{"formula": "0.5 ML O(3-fold hollow)/Mo(110)-(2×1)", "case": "surface Mo atom (bonded to 2 O and 10 Mo, and to N of the adsorbate; 1.0 Å below the adsorbate-free surface's top heavy atom) beside intact adsorbed pyridine, surface coverage 0.89 nm⁻²", "xc": "r2SCAN+rVV10", "shortest bond length Mo-O [Å]": 2.05, "longest bond length Mo-O [Å]": 2.08, "shortest bond length Mo-Mo [Å]": 2.58, "longest bond length Mo-Mo [Å]": 3.25, "bond length Mo-N (to the adsorbate) [Å]": 2.34}